Simulation summary

Br4 K2 Pt1 in P4/mmm, #123 by r²SCAN + SOC (remark: The undoped crystal's own electrons and holes change the coefficient by 10 μV/K or more up to 10¹⁸ per cm³ at 900 K, and the second set's often at heavier doping and lower temperature too. Those values hang on the gap, and on giving electrons and holes the same relaxation time. r2SCAN usually makes a gap too narrow. HSE06 gives these bands a gap of 2.53 eV) => intrinsic conductivity normalised by the relaxation time τ at 900 K 0.0017 ×10¹⁸ per Ω m s
Cu1 Lu1 S2 in P3m1, #156 by r²SCAN + SOC => intrinsic conductivity normalised by the relaxation time τ at 900 K 0.00069 ×10¹⁸ per Ω m s
InGa5As4 in R3m by r²SCAN + SOC (remark: The undoped crystal's own electrons and holes change the coefficient by 10 μV/K or more up to 10²⁰ per cm³ at 300 K, up to 10²⁰ at 600 K and up to 10²⁰ at 900 K, and the second set's often at heavier doping and lower temperature too. Those values, of which some even have their sign reversed, hang on the overlap, and on giving electrons and holes the same relaxation time. r2SCAN can close a real gap. HSE06 gives these bands no gap) => intrinsic conductivity normalised by the relaxation time τ at 300 K 170 ×10¹⁸ per Ω m s, intrinsic conductivity normalised by the relaxation time τ at 600 K 170 ×10¹⁸ per Ω m s, intrinsic conductivity normalised by the relaxation time τ at 900 K 170 ×10¹⁸ per Ω m s
Ge1 In2 S4 in C2/m, #12 by r²SCAN + SOC (remark: The undoped crystal's own electrons and holes change the coefficient by 10 μV/K or more up to 10¹⁹ per cm³ at 900 K, and the second set's often at heavier doping and lower temperature too. Those values hang on the gap, and on giving electrons and holes the same relaxation time. r2SCAN usually makes a gap too narrow. HSE06 gives these bands a gap of 1.15 eV) => intrinsic conductivity normalised by the relaxation time τ at 600 K 0.0059 ×10¹⁸ per Ω m s, intrinsic conductivity normalised by the relaxation time τ at 900 K 0.13 ×10¹⁸ per Ω m s
Cu2 Hg1 S3 Se1 Sn1 in Cm, #8 by r²SCAN + SOC (remark: The undoped crystal's own electrons and holes change the coefficient by 10 μV/K or more up to 10¹⁹ per cm³ at 300 K, up to 10²⁰ at 600 K and up to 10²⁰ at 900 K, and the second set's often at heavier doping and lower temperature too. Those values, of which some even have their sign reversed, hang on the gap, and on giving electrons and holes the same relaxation time. r2SCAN usually makes a gap too narrow. HSE06 gives these bands a gap of 0.62 eV) => relaxation-time-normalized electrical conductivity of the undoped crystal along its most conductive axis at 300 K 0.67 ×10¹⁸ per Ω m s, relaxation-time-normalized electrical conductivity of the undoped crystal along its most conductive axis at 600 K 2.1 ×10¹⁸ per Ω m s, relaxation-time-normalized electrical conductivity of the undoped crystal along its most conductive axis at 900 K 4.1 ×10¹⁸ per Ω m s, relaxation-time-normalized conductivity at 300 K (undoped, second-highest principal value) 0.49 ×10¹⁸ per Ω m s, relaxation-time-normalized conductivity at 600 K (undoped, second-highest principal value) 1.7 ×10¹⁸ per Ω m s, relaxation-time-normalized conductivity at 900 K (undoped, second-highest principal value) 3.5 ×10¹⁸ per Ω m s
Ag1 Lu1 Si1 in P6̄2m, #189 by r²SCAN + SOC (remark: The undoped crystal's own electrons and holes change the coefficient by 10 μV/K or more up to 10²¹ per cm³ at 300 K, up to 10²¹ at 600 K and up to 10²¹ at 900 K, and the second set's often at heavier doping and lower temperature too. Those values, of which some even have their sign reversed, hang on the overlap, and on giving electrons and holes the same relaxation time. r2SCAN can close a real gap. HSE06 gives these bands no gap) => intrinsic conductivity normalised by the relaxation time τ at 300 K 49 ×10¹⁸ per Ω m s, intrinsic conductivity normalised by the relaxation time τ at 600 K 51 ×10¹⁸ per Ω m s, intrinsic conductivity normalised by the relaxation time τ at 900 K 55 ×10¹⁸ per Ω m s
Al2 Au1 Cu1 Te4 in I4̄, #82 by r²SCAN + SOC => undoped electrical conductivity over relaxation time along the a axis at 600 K 3.9e-05 ×10¹⁸ per Ω m s, undoped electrical conductivity over relaxation time along the a axis at 900 K 0.0033 ×10¹⁸ per Ω m s, σcc/τ at zero doping and T = 600 K 3.7e-05 ×10¹⁸ per Ω m s, σcc/τ at zero doping and T = 900 K 0.0032 ×10¹⁸ per Ω m s
Ge3 La4 in I4̄3d, #220 by HSE06 + SOC => intrinsic conductivity normalised by the relaxation time τ at 300 K 4.5 ×10¹⁸ per Ω m s, intrinsic conductivity normalised by the relaxation time τ at 600 K 7.7 ×10¹⁸ per Ω m s, intrinsic conductivity normalised by the relaxation time τ at 900 K 12 ×10¹⁸ per Ω m s
Nb3 S5 in P1, #1 by HSE06 + SOC => smallest principal value of intrinsic σ/τ at 300 K 2.4 ×10¹⁸ per Ω m s, smallest principal value of intrinsic σ/τ at 600 K 4.2 ×10¹⁸ per Ω m s, smallest principal value of intrinsic σ/τ at 900 K 5.9 ×10¹⁸ per Ω m s
BaCuTeF in P4/nmm by r²SCAN + SOC (remark: The undoped crystal's own electrons and holes change the coefficient by 10 μV/K or more up to 10¹⁸ per cm³ at 900 K, and the second set's often at heavier doping and lower temperature too. Those values hang on the gap, and on giving electrons and holes the same relaxation time. r2SCAN usually makes a gap too narrow. HSE06 gives these bands a gap of 1.72 eV) => intrinsic conductivity normalised by the relaxation time τ at 600 K 0.00016 ×10¹⁸ per Ω m s, intrinsic conductivity normalised by the relaxation time τ at 900 K 0.0088 ×10¹⁸ per Ω m s
HfZr2Se6 in P-3m1 by r²SCAN + SOC (remark: The undoped crystal's own electrons and holes change the coefficient by 10 μV/K or more up to 10¹⁸ per cm³ at 600 K and up to 10¹⁹ at 900 K, and the second set's often at heavier doping and lower temperature too. Those values hang on the gap, and on giving electrons and holes the same relaxation time. r2SCAN usually makes a gap too narrow. HSE06 gives these bands a gap of 0.82 eV) => intrinsic conductivity normalised by the relaxation time τ at 300 K 0.00021 ×10¹⁸ per Ω m s, intrinsic conductivity normalised by the relaxation time τ at 600 K 0.080 ×10¹⁸ per Ω m s, intrinsic conductivity normalised by the relaxation time τ at 900 K 0.75 ×10¹⁸ per Ω m s
Cu1 In1 S2 in Pna2₁, #33 by HSE06 + SOC => undoped electrical conductivity over relaxation time along the a axis at 900 K 0.0032 ×10¹⁸ per Ω m s, undoped electrical conductivity over relaxation time along the b axis at 900 K 0.0035 ×10¹⁸ per Ω m s, σcc/τ at zero doping and T = 900 K 0.0040 ×10¹⁸ per Ω m s
Ba1 Cu1 Sc1 Se2 Te1 in Cmcm, #63 by HSE06 + SOC => undoped electrical conductivity over relaxation time along the a axis at 600 K 0.00086 ×10¹⁸ per Ω m s, undoped electrical conductivity over relaxation time along the a axis at 900 K 0.032 ×10¹⁸ per Ω m s, undoped electrical conductivity over relaxation time along the b axis at 600 K 0.00015 ×10¹⁸ per Ω m s, undoped electrical conductivity over relaxation time along the b axis at 900 K 0.0051 ×10¹⁸ per Ω m s, σcc/τ at zero doping and T = 600 K 0.00041 ×10¹⁸ per Ω m s, σcc/τ at zero doping and T = 900 K 0.015 ×10¹⁸ per Ω m s
Ba3 Ga2 Sb4 in C2/m, #12 by r²SCAN + SOC (remark: The undoped crystal's own electrons and holes change the coefficient by 10 μV/K or more up to 10²⁰ per cm³ at 300 K, up to 10²¹ at 600 K and up to 10²¹ at 900 K, and the second set's often at heavier doping and lower temperature too. Those values, of which some even have their sign reversed, hang on the overlap, and on giving electrons and holes the same relaxation time. r2SCAN can close a real gap. HSE06 gives these bands no gap) => smallest principal value of intrinsic σ/τ at 300 K 14 ×10¹⁸ per Ω m s, smallest principal value of intrinsic σ/τ at 600 K 14 ×10¹⁸ per Ω m s, smallest principal value of intrinsic σ/τ at 900 K 14 ×10¹⁸ per Ω m s
In4GeS3 in I4/mmm by r²SCAN + SOC (remark: The undoped crystal's own electrons and holes change the coefficient by 10 μV/K or more up to 10²¹ per cm³ at 300 K, up to 10²¹ at 600 K and up to 10²¹ at 900 K, and the second set's often at heavier doping and lower temperature too. Those values, of which some even have their sign reversed, hang on the overlap, and on giving electrons and holes the same relaxation time. r2SCAN can close a real gap. HSE06 gives these bands no gap) => intrinsic conductivity normalised by the relaxation time τ at 300 K 500 ×10¹⁸ per Ω m s, intrinsic conductivity normalised by the relaxation time τ at 600 K 500 ×10¹⁸ per Ω m s, intrinsic conductivity normalised by the relaxation time τ at 900 K 490 ×10¹⁸ per Ω m s
Ag2 Ge1 Hg1 S2 Te2 in Fmm2, #42 by HSE06 + SOC => intrinsic conductivity normalised by the relaxation time τ at 300 K 0.00032 ×10¹⁸ per Ω m s, intrinsic conductivity normalised by the relaxation time τ at 600 K 0.063 ×10¹⁸ per Ω m s, intrinsic conductivity normalised by the relaxation time τ at 900 K 0.46 ×10¹⁸ per Ω m s